Calculated properties

Task: estimate the CHGNet 0.3.0 (machine-learned potential) result for rhombohedral aluminum carbide (+3% (0001) biaxial strain, out-of-plane dimension fixed).
Answer: energy relative to the unstrained structure 22.99 meV/atom and average in-plane normal stress (+ tensile, − compressive) 9.342 GPa